DFT results

* karrooite (MgTi2O5) (space group Cmcm), (001) surface, 5.1 Å film: rigid-ion Morse (force field) γ$_{surf}$ 1.44 J/m^2